Simulation summary

Task: estimate the r2SCAN result for HfZr2NiCu2Al3 (Amm2).
Answer: colour CIELAB (L*) 78, colour CIELAB (a*) 1, colour CIELAB (b*) 1 and colour CIELAB (C*) 2